First-principles data

HSE06 ΔSCF on r²SCAN geometries gives the vacancy-Zn pair (Va_{O}–Zn_{Sn}) in rutile SnO2 (space group P42/mnm, No. 136) (charge 0, atom: Sn with 5 O at 1.95 to 2.04 Å, 2.3 Å from the defect) (remark: such values missed their lab check, which had only other elements) a core-level Sn 3d binding-energy shift (relative to the perfect crystal) of 0.61 eV.